LDA run on intermetallic RuPt in P-6m2, no. 187, (11-20) facet, 5.5 Å film (remark: doubtful: it includes the strain energy of another functional's geometry) finished: surface energy per unit area = 2.91 J m⁻²
r2SCAN run on C16 Zr2Rh, (101) facet, 10.5 Å film finished: density of states N(E) averaged over approximately E_F ± 0.2 eV = 1.207 states/eV per atom
HSE06@PBE run on MgZnTe2 (magnesium zinc telluride) in P3m1, no. 156, (11-20) facet, 8.8 Å film finished: computed smallest valence-to-conduction band gap at the same k-point = 3.068 eV
r2SCAN run on Ga2SbBi in R3m, (11-20) surface, 6.7 Å film finished: electron affinity (EA) = 4.42 eV
r2SCAN+D3(BJ) run on matlockite-type bismuth oxide iodide, Sn substitutional on Bi, 1 in 8 finished: computed largest energy gap near the Fermi level = 0.673 eV, computed highest occupied to lowest unoccupied eigenvalue gap = 0.280 eV [experimental value: undoped BiOI (P4/nmm): band gap 1.76 eV]
PBEsol run on intermetallic Fe2PtNi9 in P4/mmm, no. 123, Cu substitutional on Ni (site 1 of 4), 11.1% Cu finished: density of states N(E) averaged over approximately E_F ± 0.4 eV = 1.063 states/eV per atom, DOS spin polarization near E_F = -49.26 %, total magnetic moment per cell = 10.25 Bohr magnetons, largest local magnetic moment (spin contribution) = 2.803 Bohr magnetons
LDA run on InGa5As5Sb in P3m1, no. 156, neutral Sb-on-Ga antisite (site 5 of 5), 36-atom cell finished: computed highest occupied to lowest unoccupied eigenvalue gap = 0.000 eV
PBE run on Ge2SnSiO8 in P1, no. 1 (remark: doubtful: it includes the strain energy of another functional's geometry) finished: ΔH_mix relative to GeSiO4 (C2) and GeSnO4 (C2) = -3.537 meV/atom
PBEsol run on Mg3NiF8 (magnesium nickel fluoride) in P2/m, no. 10, neutral vacancy on the F sublattice (site 1 of 4), 24-atom cell finished: average outward movement of the atoms coordinating the defect site = 0.187 angstrom, largest displacement magnitude among host-lattice atoms = 0.376 angstrom
WC run on Li4Zn4As3P in P-43m, no. 215 finished: hole eff. mass (directional harmonic avg.) = 0.119 m₀
PBEsol run on CsRbPdCl6 in F-43m, neutral Cl vacancy, 36-atom cell, from the pure elements finished: formation energy = 1.16 eV
PBE run on Fe2SSe in P4mm, no. 99, two-dimensional (2D) nanosheet, 1 layer (remark: doubtful) finished: density of states N(E) averaged over approximately E_F ± 0.2 eV = 0.618 states/eV per atom
PBE run on TiTaCN in R3m, no. 160 (remark: doubtful: it includes the strain energy of another functional's geometry) finished: enthalpy of formation = -1.23 eV atom⁻¹
r2SCAN run on Pb6SeTe5 in P-3m1, no. 164 finished: average volume per atom = 34.0 Å³/atom
PBE run on Na2Li4CdCl8 (sodium lithium cadmium chloride) in I4/mmm, no. 139 finished: lattice parameter along the a axis = 7.656 angstrom, c = 10.81 angstrom
PBEsol run on Mg2ZnO3 (magnesium zinc oxide) in P-3m1, no. 164, (10-10) facet, 10.4 Å film finished: avg. NN distance r_NN = 1.991 angstrom, extent of the slab's atomic coordinates along the surface normal = 9.456 angstrom, shortest nearest-neighbor distance = 1.872 angstrom